crystal  space group  case  functional  remark  result  measured
In2GaN2Sb  Imm2  -  r2SCAN  -  electronic density of states near the Fermi level (within about 0.2 eV) 0.135 states/eV per atom  -
Li4HgGeO4  C2/m, #12  -  PBEsol  -  electronic density of states near the Fermi level (within about 0.2 eV) 0.168 states/eV per atom  -
MoPt2-type VNi2  -  (100)-plane biaxial strain: -0.5%  PBEsol  doubtful: the average over energy may be far from the value at the Fermi level itself, and can even change the other way  electronic density of states near the Fermi level (within about 0.2 eV) 0.861 states/eV per atom  -
L12 PdCu3  Pm-3m  +2% biaxial strain in the (111) plane  r2SCAN  -  electronic density of states near the Fermi level (within about 0.2 eV) 0.333 states/eV per atom; average band velocity magnitude at E_F 7.136 10⁵ m/s; E(ε) − E(0) 8.818 meV atom⁻¹; avg. in-plane stress (+ = tension) 5.216 GPa  -
ZrNiSi2  Pmn2_1, #31  (100)-plane biaxial strain: -0.75%  PBE  -  electronic density of states near the Fermi level (within about 0.2 eV) 0.279 states/eV per atom; E(ε) − E(0) 1.058 meV atom⁻¹; avg. in-plane stress (+ = tension) -1.677 GPa  -
RuCoPtNi  Pmmm, #47  -  PBE  -  electronic density of states near the Fermi level (within about 0.2 eV) 1.536 states/eV per atom; average band velocity magnitude at E_F 2.618 10⁵ m/s; spin polarization near the Fermi level -3.81 %; maximum site-projected spin moment 1.639 μB  -
La2MoSbSe2  P-4m2, #115  -  PBE  -  electronic density of states near the Fermi level (within about 0.2 eV) 0.818 states/eV per atom  -
Cs2AuAlI6  P4/mmm  -  r2SCAN  doubtful  electronic density of states near the Fermi level (within about 0.2 eV) 0.086 states/eV per atom  -
AgAu5AlSn  R3m, #160  -  r2SCAN  -  electronic density of states near the Fermi level (within about 0.2 eV) 0.265 states/eV per atom  -
Ag5AuIn2  C222  +1.6% uniaxial strain along [010]  PBEsol  doubtful: the k-mesh, or the interpolation on it, may be too coarse  electronic density of states near the Fermi level (within about 0.2 eV) 0.290 states/eV per atom  -
B2 AuCd  Pm-3m, #221  -  PBE  -  electronic density of states near the Fermi level (within about 0.2 eV) 0.252 states/eV per atom; average band velocity magnitude at E_F 15.08 10⁵ m/s; c11 91.74 GPa; c12 92.27 GPa; c44 39.11 GPa  C11 90.3 GPa (bcc, single crystal, ordered), C12 82.9 GPa (bcc, ordered, single crystal), C44 43.9 GPa (bcc, single crystal, ordered)
Ru3Ir  Pmm2, #25  -  PBEsol  -  electronic density of states near the Fermi level (within about 0.2 eV) 0.787 states/eV per atom; average band velocity magnitude at E_F 5.948 10⁵ m/s  -
bcc elemental rubidium  -  -  LDA  -  electronic density of states near the Fermi level (within about 0.2 eV) 0.889 states/eV per atom; average band velocity magnitude at E_F 7.049 10⁵ m/s  -
Ge2SiC  P3m1, #156  P = 1.5 GPa  r2SCAN+rVV10  -  electronic density of states near the Fermi level (within about 0.2 eV) 0.371 states/eV per atom; average band velocity magnitude at E_F 6.977 10⁵ m/s  -
magnesium dioxide  Fm-3m, #225  -  LAK  -  electronic density of states near the Fermi level (within about 0.2 eV) 1.105 states/eV per atom; average band velocity magnitude at E_F 3.870 10⁵ m/s  -
Pb2FeNbO6  P4/mmm  -  PBEsol  -  electronic density of states near the Fermi level (within about 0.2 eV) 0.323 states/eV per atom; spin polarization near the Fermi level -48.20 %; maximum site-projected spin moment 2.939 μB  PbFe0.5Nb0.5O3 (alloy, rhombohedral perovskite, R3): ordered moment 2.55 μB (polycrystal, for Fe, 4.2 K, neutron diffraction)
HfPtSe2Te2  P2/m, #10  P = 1 GPa  r2SCAN+D3(BJ)  -  electronic density of states near the Fermi level (within about 0.2 eV) 0.173 states/eV per atom  -
Zr2HfN3  Immm  on the lattice of Zr2TiN3  PBE  -  electronic density of states near the Fermi level (within about 0.2 eV) 0.295 states/eV per atom  -
hexagonal diiron phosphide  -  nonmagnetic calculation  PBEsol  -  electronic density of states near the Fermi level (within about 0.2 eV) 1.517 states/eV per atom; total energy with respect to the ferromagnetically initialised solution 62.61 meV per Fe atom  -
HfTi2N3  P-3m1, #164  -  optB88-vdW  -  electronic density of states near the Fermi level (within about 0.2 eV) 0.354 states/eV per atom  -
PtNi3Ge2Si2  Pm, #6  -4.5% [001] uniaxial strain  PBE  -  electronic density of states near the Fermi level (within about 0.2 eV) 0.287 states/eV per atom; E(ε) − E(0) 11.96 meV atom⁻¹; stress along the uniaxial loading direction (positive for tension) -6.002 GPa  -
zirconium(IV) telluride  P-3m1, #164  (0001)-plane biaxial strain: +3%  PBE+D3(BJ)  -  electronic density of states near the Fermi level (within about 0.2 eV) 0.296 states/eV per atom; average band velocity magnitude at E_F 4.478 10⁵ m/s; E(ε) − E(0) 12.85 meV atom⁻¹; avg. in-plane stress (+ = tension) 2.300 GPa  -
shandite-type Ni3Sn2S2  R-3m  -1% biaxial strain in the (10-10) plane  PBEsol  -  electronic density of states near the Fermi level (within about 0.2 eV) 0.490 states/eV per atom; E(ε) − E(0) 1.691 meV atom⁻¹; avg. in-plane stress (+ = tension) -1.708 GPa  -
carborundum  P-6m2, #187  -  r2SCAN  -  electronic density of states near the Fermi level (within about 0.2 eV) 0.258 states/eV per atom; average band velocity magnitude at E_F 11.46 10⁵ m/s; structural energy difference relative to the P3m1 form 1477 meV atom⁻¹  -